Calculated properties

Pt(111) on a Nb<sub>2</sub>O<sub>5</sub>(111) (B-type pentoxide structure) substrate / r²SCAN+rVV10 with HSE06 band edges / n-type Schottky barrier height: 1.22 eV
CoPt(001)/ZnGa<sub>2</sub>O<sub>4</sub>(100) Schottky contact / r²SCAN+rVV10 with HSE06 band edges (remark: this method failed a lab check: a barrier's change between two metals on one substrate) / n-type Schottky barrier height: 0.831 eV / p-type Schottky barrier height: 3.59 eV
LaZn(110)/GaP(110) Schottky contact / r²SCAN+rVV10 with HSE06 band edges (remark: this method failed a lab check: a barrier's change between two metals on one substrate) / n-type Schottky barrier height: 1.07 eV / p-type Schottky barrier height: 1.15 eV
VRh<sub>3</sub>(100)/Bi<sub>2</sub>TeO<sub>6</sub>(010) Schottky contact / r²SCAN+rVV10 with HSE06 band edges (remark: this method failed a lab check: a barrier's change between two metals on one substrate) / n-type Schottky barrier height: 0.265 eV / p-type Schottky barrier height: 2.70 eV
Sn(100) on an In<sub>2</sub>O<sub>3</sub>(110) (bixbyite structure) substrate / r²SCAN+rVV10 with HSE06 band edges / n-type Schottky barrier height: -0.173 eV
monolayer WS2 on Ni(100) / r²SCAN+rVV10 with HSE06 band edges (remark: this method failed a lab check: a barrier's change between two contacts, against spectra) / n-type Schottky barrier height: 0.848 eV / p-type Schottky barrier height: 1.22 eV
Ru(0001) on a ZnTiO<sub>3</sub>(10−14) (ilmenite structure) substrate / r²SCAN+rVV10 with HSE06 band edges / n-type Schottky barrier height: 1.59 eV
Pd/InGaP<sub>2</sub>(001) / r²SCAN with HSE06 band edges (remark: this method failed a lab check: a barrier's change between two contacts on one III–V crystal; this method failed a lab check: a barrier's change between two nitrides or other such compounds on Si or Ge) / n-type Schottky barrier height: 0.897 eV / p-type Schottky barrier height: 0.837 eV
Na/Cd<sub>2</sub>SeTe(110) / r²SCAN with HSE06 band edges (remark: this method failed a lab check: a barrier's change between two contacts on one III–V crystal; this method failed a lab check: a barrier's change between two nitrides or other such compounds on Si or Ge) / n-type Schottky barrier height: 0.113 eV / p-type Schottky barrier height: 0.984 eV
Pm-3n W(110) on I23 Bi12GeO20(110) / r²SCAN+rVV10 with HSE06 band edges (remark: this method failed a lab check: a barrier's change between two metals on one substrate) / n-type Schottky barrier height: 0.927 eV / p-type Schottky barrier height: 2.44 eV
Rh(001) on a CaZrO<sub>3</sub>(001) (orthorhombic perovskite structure) substrate / r²SCAN+rVV10 with HSE06 band edges / n-type Schottky barrier height: 2.20 eV
Al(111)/Al<sub>2</sub>Ge<sub>2</sub>O<sub>7</sub>(11-1) Schottky contact, coincidence cell 2 / r²SCAN+rVV10 with HSE06 band edges (remark: this method failed a lab check: a barrier's change between two metals on one substrate) / n-type Schottky barrier height: 0.565 eV / p-type Schottky barrier height: 5.09 eV
SrAg<sub>5</sub>(0001)/NaNO<sub>3</sub>(0001) Schottky contact / r²SCAN+rVV10 with HSE06 band edges (remark: this method failed a lab check: a barrier's change between two metals on one substrate) / n-type Schottky barrier height: 0.531 eV / p-type Schottky barrier height: 4.60 eV
P63/mmc Pr(0001) on Fm-3m CaF2(111) / r²SCAN+rVV10 with HSE06 band edges (remark: this method failed a lab check: a barrier's change between two metals on one substrate; 4f levels left out) / n-type Schottky barrier height: 1.78 eV / p-type Schottky barrier height: 7.71 eV
tetragonal MoO<sub>2</sub>(100)/AgI(110) Schottky contact / r²SCAN+rVV10 with HSE06 band edges (remark: this method failed a lab check: a barrier's change between two metals on one substrate) / n-type Schottky barrier height: 1.98 eV / p-type Schottky barrier height: 0.297 eV
Fm-3m Cu(100) on Cmce Bi2TeO6(010) / r²SCAN+rVV10 with HSE06 band edges (remark: this method failed a lab check: a barrier's change between two metals on one substrate) / n-type Schottky barrier height: 0.354 eV / p-type Schottky barrier height: 2.61 eV